First-principles data

1. Pt₁₂Y₃Sb (No. 123): r2SCAN reflectance (450 nm) 62 %, reflectance (550 nm) 56 %, reflectance (633 nm) 52 %, reflectance (650 nm) 52 %
2. Sn₃Pd₄ScSr₂ (No. 115): r2SCAN electrons per atom (filled shells, Sc 3d) 1.7, band centre from the Fermi level (filled shells, Sc 3d) -2.02 eV, electrons per atom (filled shells, Pd 4d) 9.4, band centre from the Fermi level (filled shells, Pd 4d) -3.30 eV, electrons per atom (filled shells, Sn 5s) 1.5, band centre from the Fermi level (filled shells, Sn 5s) -7.61 eV
3. Sc₄AsS₃ (No. 65): r2SCAN unscreened plasma energy of free electrons 5.18 eV, lowest plasmon 19.17 eV, plasmonic quality −ε1/ε2 at 633 nm 0.23, sunlight absorbed by an opaque piece 43 %, daylight through a 10 nm film 74 %, width of hyperbolic range 0.00 eV
4. PtLi₂TeO₆ (No. 34): r2SCAN distance to the next valence band 0.00 eV
5. Ag₂F₃ (No. 15): r2SCAN nearest neighbours (Ag–F) 2.09 Å
6. Fe₆Ge₂P (No. 189): r2SCAN plasma frequency 3.58 eV, rms Fermi velocity 3.44 ×10⁵ m/s, resistivity times mean free path 15.7 ×10⁻¹⁶ Ω m², lowest plasma frequency 3.43 eV, highest plasma frequency 3.86 eV, resistivity times mean free path along best axis 12.7 ×10⁻¹⁶ Ω m²
7. SnCa₃Si₂O₉ (No. 14): r2SCAN elastic constant (C46) -1.1 GPa
8. Au₃K₃As₂ (No. 166): r2SCAN+rVV10 volume 26.8 Å³ per atom
9. AlGa₂InO₆ (No. 15): r2SCAN shifted to the HSE06 gap refractive index at 589 nm (along a) 1.85, refractive index at 589 nm (along b) 1.88, refractive index at 589 nm (perpendicular to the ab plane) 1.89
10. In₇AuCa₂ (No. 115): r2SCAN states at the Fermi level 0.20 per eV per atom
11. Sr₆YCrB₆O₁₈ (No. 148): r2SCAN+U elastic constant (C15) 6.9 GPa
12. LiAg3Cl6 (Cmmm): r2SCAN electrons per atom (filled shells, Ag 4d) 9.6, band centre from the Fermi level (filled shells, Ag 4d) -3.10 eV, electrons per atom (filled shells, Cl 3p) 5.5, band centre from the Fermi level (filled shells, Cl 3p) -2.70 eV